First-principles data

formula & symmetry & functional & remark & heat of formation [eV atom⁻¹] \\
\hline
Hf2ZrGeO8 & Amm2 & PBEsol & - & -2.96 \\
TaSi7C4Ge4 & P3m1 & PBE & doubtful: it includes the strain energy of another functional's geometry & 0.28 \\
HfZr2WC4 & Cm & rev-vdW-DF2 & doubtful: it includes the strain energy of another functional's geometry & -0.77 \\
TiSnSe4 & Imma & PBEsol & - & -0.66 \\